Within PBE, Hf$_{4}$Co$_{7}$Ge$_{6}$ (space group Im$\bar{3}$m) is found to have a volume per atom of 14.2 Å3/atom.
Na2Zn2CSe (space group P4mm) (+1.5% uniaxial strain along [110]) was studied in PET-OMat-S (machine-learned potential), where its volume per atom equals 18.4 Å3/atom.
Within PBEsol, RuSi$_{2}$ (space group I4/mmm) is found to have a volume per atom of 13.0 Å3/atom.
Fe$_{2}$CoPt$_{3}$Ni$_{2}$ (space group Cmmm) was studied in EAM (force field), where its volume per atom equals 12.2 Å3/atom.